Simulation summary

According to MPB, on r2SCAN with the gap of HSE06, Mg3Ca3LiNa2Sb2AsTe3 [P31m] has a min. pitch of two adjacent waveguides operating at 532 nm of 428 nm.
According to MPB, on r2SCAN with the gap of G0W0 from r2SCAN, ordered PbHf0.75Ti0.25O3 [Pm] (gap: G0W0, wavelength: 532, height: 106) has a min. pitch of two adjacent waveguides operating at 532 nm of 689 nm.
According to MPB, on r2SCAN with the gap of HSE06, ZrHfON2 [Ibca] has a min. pitch of two adjacent waveguides operating at 532 nm of 545 nm.
According to MPB, on r2SCAN with the gap of HSE06, GaAcN2 [P21/c] has a min. pitch of two adjacent waveguides operating at 532 nm of 571 nm.
According to MPB, on r2SCAN with the gap of HSE06, Ba2PbTi4SnO12 [Pmm2] has a min. pitch of two adjacent waveguides operating at 532 nm of 622 nm.
At the MPB, on r2SCAN with the gap of HSE06 level, Ti2PbBaO6 [I4mm] shows a min. pitch of two adjacent waveguides operating at 532 nm of 676 nm.
According to MPB, on r2SCAN with the gap of HSE06, Ta2SnO6 [P2/c] has a min. pitch of two adjacent waveguides operating at 532 nm of 673 nm.